Formula, Space group, System, Theory, Remark, Result, observed
cadmium telluride, No. 61, "(110) surface, 9.0-Å-thick slab", DFT-LDA, doubtful: it includes the strain energy of another functional's geometry, surface formation energy 0.4 J m⁻², -
zinc-blende BeS, F-43m, -, HSE06 hybrid DFT, -, theoretical energy band gap 4.1 eV, band gap = 5.5 eV
ZrBaAs2O8, No. 147, "Si at the As position, 1/6 substitution", r²SCAN+D3(BJ), -, total spin magnetic moment of the cell 1 μB; highest spin moment of any atom 0.445 μB, -
PtAg2, P2/m, "(001) surface, 12.3 Å film", EAM (force field), -, surface formation energy 1.6 J m⁻², -
Nb2TiPtS8, No. 156, "W at the Nb position (site 2 of 2), 1/8 substitution", HISS, -, density of electronic states g(E) within roughly 0.4 eV on either side of the Fermi level 0.264 states/eV per atom, -
Pd3PtW2, -, "(110) slab, ~9 Å thick, indexed on the ordered crystal's axes", rev-vdW-DF2, -, density of electronic states g(E) within roughly 0.2 eV on either side of the Fermi level 0.593 states/eV per atom, -
BaCaAl4Se4Te4, C222, -, DFT-LDA, -, cell volume per atom 29 Å³/atom, -
Co5Ti3, No. 55, "neutral vacant Ti site (10-fold site), supercell of 32 atoms", r2SCAN meta-GGA, doubtful: two programs disagree under PBEsol, total spin magnetic moment of the cell 17.75 μB, -
Co5Ni3, Cmmm, -, r2SCAN meta-GGA, -, net spin moment 1.4 μ_B/atom, -
InGeS3, -, two-dimensional (2D) nanosheet, r²SCAN+SOC, -, ionization potential 6.6 eV, -
WMoS3Se, C2/m, "sheet, 2 layers", r²SCAN+rVV10, -, ionization potential 5.8 eV, -
Cu3Ag2, No. 166, "(10-11) surface, 4.7-Å-thick slab", r²SCAN+D4, -, work function φ 4.4 eV, -